## cyclo-CCHCHCHCH adsorption structure on Pt(111)
rev-vdW-DF2 results
shortest bond from adsorbate C to surface Pt: 1.99 Å
longest C-C bond length within the adsorbate: 1.52 Å
longest C-H bond length within the adsorbate: 1.10 Å